Computed values

When vacancy-mediated K diffusion in hexagonal NbN [P-6m2] (on the Nb sublattice, in a pair with one Nb vacancy) is calculated with r²SCAN (remark: a structure wasn't relaxed in its final electronic state), the Bader charge on K at the saddle point is 0.61 e, the K magnetic moment at the saddle point is 0.07 μB, the V_rel (saddle point) is 4.0 Å3, the nearest potassium-nitrogen distance at the transition state is 2.34 angstrom and the nearest potassium-niobium distance at the transition state is 2.87 angstrom.
We ran r²SCAN on potassium interstitial in amorphous HfO2 (q = +1 e, averaged over the simulation cells) (remark: a learned potential made the glass) and found that its Bader charge of K in the initial-state minimum before the hop is 0.82 e, its net spin moment at the start of migration is 0.0 μB, its minimum K–neighbour separation at the beginning of the migration path is 2.47 angstrom and its distortion energy of the amorphous matrix in the initial state of migration is 0.43 eV.